r2SCAN gives cubic Au in Fm-3m (in tension along [100], other stresses relaxed) (remark: past the first instability in r2SCAN) a spacing of the Au-Au neighbours stretched most by the load at 25% strain in tension of 3.219 Å, a spacing of the Au-Au neighbours stretched most by the load at 27.5% strain in tension of 3.257 Å, a spacing of the Au-Au neighbours stretched most by the load at 30% strain in tension of 3.296 Å, a spacing of the Au-Au neighbours stretched most by the load at 32.5% strain in tension of 3.335 Å, a spacing of the Au-Au neighbours stretched most by the load at 35% strain in tension of 3.375 Å and a spacing of the Au-Au neighbours stretched most by the load at 37.5% strain in tension of 3.416 Å.